## Pb2HfSnO6 [P4/mmm]
SevenNet-l3i5 (machine-learned potential) results
formation energy from the elements: -1.96 eV per atom

## CaFeH3 [Pm-3m]
SevenNet-l3i5 (machine-learned potential) results
formation energy from the elements: -0.30 eV per atom

## LaY2LuO6 [Pm]
GGA-PBEsol results
formation energy from the elements: -3.54 eV per atom

## Bi3InSeTe5 [Cm]
PET-OMAD-S (machine-learned potential) results
formation energy from the elements: -0.25 eV per atom

## Ba2OS [R-3m]
DFT-LDA results
formation energy from the elements: -2.42 eV per atom

## TiWCu2 [P4mm]
optB88-vdW results
remark: doubtful: it includes the strain energy of another functional's geometry
formation energy from the elements: 0.15 eV per atom

## Mg5HgSe5Te [P3m1]
PET-OMat-S (machine-learned potential) results
formation energy from the elements: -1.00 eV per atom

## SnPbO2 [Cmc21]
DFT-LDA results
remark: doubtful: it includes the strain energy of another functional's geometry
formation energy from the elements: -1.33 eV per atom

## Mg2Br3I [P3m1]
PBE+D3 results
remark: doubtful: it includes the strain energy of another functional's geometry
formation energy from the elements: -1.60 eV per atom

## SrPb2Zr2Nb2O12 [R-3m]
LAK results
remark: doubtful: it includes the strain energy of another functional's geometry
formation energy from the elements: -2.90 eV per atom

## HfMoN2 [P-3m1]
r2SCAN meta-GGA results
formation energy from the elements: -1.01 eV per atom

## Hg4BeSeTe4 [R3m]
r²SCAN+D3(BJ) results
formation energy from the elements: -0.18 eV per atom